DFT results

## barium strontium magnesium selenide BaSrMgSe$_3$ [Pnma, orthorhombic]
r²SCAN+rVV10 results
rms vibrational amplitude of Ba in the a direction at 298 K: 0.103 Å
rms vibrational amplitude of Ba in the b direction at 298 K: 0.102 Å
rms vibrational amplitude of barium in the c direction at 298 K: 0.105 Å
rms vibrational amplitude of Sr in the a direction at 298 K: 0.108 Å
rms vibrational amplitude of Sr in the b direction at 298 K: 0.101 Å
rms vibrational amplitude of strontium in the c direction at 298 K: 0.115 Å

## barium manganese oxide Ba$_4$Mn$_3$O$_{10}$ [Cmce, orthorhombic]
r²SCAN+U results
rms vibrational amplitude of Ba in the a direction at 298 K: 0.077 Å
rms vibrational amplitude of Ba in the b direction at 298 K: 0.075 Å
rms vibrational amplitude of barium in the c direction at 298 K: 0.094 Å
rms vibrational amplitude of Mn in the a direction at 298 K: 0.060 Å
rms vibrational amplitude of Mn in the b direction at 298 K: 0.064 Å
rms vibrational amplitude of manganese in the c direction at 298 K: 0.061 Å

## strontium platinum oxide SrPtO$_3$ [Cmcm, orthorhombic]
r²SCAN results
rms vibrational amplitude of O in the a direction at 298 K: 0.072 Å
rms vibrational amplitude of O in the b direction at 298 K: 0.070 Å
rms vibrational amplitude of oxygen in the c direction at 298 K: 0.072 Å

## orthorhombic ε-gallium oxide
r²SCAN results
rms vibrational amplitude of Ga in the a direction at 298 K: 0.063 Å
rms vibrational amplitude of Ga in the b direction at 298 K: 0.067 Å
rms vibrational amplitude of gallium in the c direction at 298 K: 0.067 Å
rms vibrational amplitude of O in the a direction at 298 K: 0.072 Å
rms vibrational amplitude of O in the b direction at 298 K: 0.076 Å
rms vibrational amplitude of oxygen in the c direction at 298 K: 0.078 Å

## NiV$_2$Te$_2$O$_{10}$ [P$\bar{1}$, triclinic]
r²SCAN+U results
rms vibrational amplitude of Te in the a direction at 298 K: 0.073 Å
rms vibrational amplitude of Te in the b direction at 298 K: 0.070 Å
rms vibrational amplitude of tellurium in the c direction at 298 K: 0.073 Å
rms vibrational amplitude of O in the a direction at 298 K: 0.090 Å
rms vibrational amplitude of O in the b direction at 298 K: 0.083 Å
rms vibrational amplitude of oxygen in the c direction at 298 K: 0.086 Å

## Na4OBr2 [I4/mmm]
r²SCAN results
rms vibrational amplitude of sodium in the c direction at 298 K: 0.153 Å
Na RMS displacement ⊥ c at 298 K: 0.163 Å
rms vibrational amplitude of oxygen in the c direction at 298 K: 0.115 Å
O RMS displacement ⊥ c at 298 K: 0.100 Å
rms vibrational amplitude of bromine in the c direction at 298 K: 0.128 Å
Br RMS displacement ⊥ c at 298 K: 0.147 Å

## SrMo3O6(PO4)2 [P21/m]
r²SCAN+U results
rms vibrational amplitude of P in the a direction at 298 K: 0.079 Å
rms vibrational amplitude of P in the b direction at 298 K: 0.075 Å
rms vibrational amplitude of phosphorus in the c direction at 298 K: 0.069 Å
rms vibrational amplitude of O in the a direction at 298 K: 0.107 Å
rms vibrational amplitude of O in the b direction at 298 K: 0.120 Å
rms vibrational amplitude of oxygen in the c direction at 298 K: 0.102 Å

## Y$_2$ScSbO$_7$ [Imma, orthorhombic]
r²SCAN results
rms vibrational amplitude of Sb in the a direction at 298 K: 0.051 Å
rms vibrational amplitude of Sb in the b direction at 298 K: 0.048 Å
rms vibrational amplitude of antimony in the c direction at 298 K: 0.050 Å
rms vibrational amplitude of O in the a direction at 298 K: 0.080 Å
rms vibrational amplitude of O in the b direction at 298 K: 0.075 Å
rms vibrational amplitude of oxygen in the c direction at 298 K: 0.077 Å

## ordered Sr$_{0.5}$Ca$_{0.5}$Al$_2$O$_4$ [Imm2, orthorhombic]
r²SCAN results
rms vibrational amplitude of Sr in the a direction at 298 K: 0.096 Å
rms vibrational amplitude of Sr in the b direction at 298 K: 0.104 Å
rms vibrational amplitude of strontium in the c direction at 298 K: 0.110 Å
rms vibrational amplitude of Ca in the a direction at 298 K: 0.086 Å
rms vibrational amplitude of Ca in the b direction at 298 K: 0.081 Å
rms vibrational amplitude of calcium in the c direction at 298 K: 0.082 Å

## strontium lanthanum copper sulfide SrLaCuS$_3$ [Pnma, orthorhombic]
r²SCAN results
rms vibrational amplitude of Cu in the a direction at 298 K: 0.105 Å
rms vibrational amplitude of Cu in the b direction at 298 K: 0.118 Å
rms vibrational amplitude of copper in the c direction at 298 K: 0.113 Å
rms vibrational amplitude of S in the a direction at 298 K: 0.088 Å
rms vibrational amplitude of S in the b direction at 298 K: 0.089 Å
rms vibrational amplitude of sulfur in the c direction at 298 K: 0.090 Å

## europium hydride chloride [P4/nmm, tetragonal]
r²SCAN results
rms vibrational amplitude of europium in the c direction at 298 K: 0.103 Å
Eu RMS displacement ⊥ c at 298 K: 0.089 Å
rms vibrational amplitude of hydrogen in the c direction at 298 K: 0.153 Å
H RMS displacement ⊥ c at 298 K: 0.154 Å
rms vibrational amplitude of chlorine in the c direction at 298 K: 0.111 Å
Cl RMS displacement ⊥ c at 298 K: 0.105 Å

## CdS [P63mc]
r²SCAN+rVV10 results
rms vibrational amplitude of cadmium in the c direction at 298 K: 0.141 Å
Cd RMS displacement ⊥ c at 298 K: 0.137 Å
rms vibrational amplitude of sulfur in the c direction at 298 K: 0.126 Å
S RMS displacement ⊥ c at 298 K: 0.123 Å

## ordered Ba$_{0.75}$Ca$_{0.25}$Se [Cmmm, orthorhombic]
r²SCAN+rVV10 results
rms vibrational amplitude of Se in the a direction at 298 K: 0.105 Å
rms vibrational amplitude of Se in the b direction at 298 K: 0.108 Å
rms vibrational amplitude of selenium in the c direction at 298 K: 0.105 Å

## Ba$_6$Te$_2$Se$_3$S [C2/m, monoclinic]
r²SCAN+rVV10 results
rms vibrational amplitude of Ba in the a direction at 298 K: 0.109 Å
rms vibrational amplitude of Ba in the b direction at 298 K: 0.107 Å
rms vibrational amplitude of barium in the c direction at 298 K: 0.107 Å
rms vibrational amplitude of Te in the a direction at 298 K: 0.107 Å
rms vibrational amplitude of Te in the b direction at 298 K: 0.106 Å
rms vibrational amplitude of tellurium in the c direction at 298 K: 0.103 Å

## NaNiAsO$_4$ [R$\bar{3}$, rhombohedral]
r²SCAN+U results
rms vibrational amplitude of oxygen in the c direction at 298 K: 0.119 Å
O RMS displacement ⊥ c at 298 K: 0.145 Å

## zinc palladium gallium oxide ZnPdGaO$_4$ [C2/m, monoclinic]
r²SCAN results
rms vibrational amplitude of Zn in the a direction at 298 K: 0.072 Å
rms vibrational amplitude of Zn in the b direction at 298 K: 0.081 Å
rms vibrational amplitude of zinc in the c direction at 298 K: 0.078 Å
rms vibrational amplitude of Pd in the a direction at 298 K: 0.058 Å
rms vibrational amplitude of Pd in the b direction at 298 K: 0.060 Å
rms vibrational amplitude of palladium in the c direction at 298 K: 0.064 Å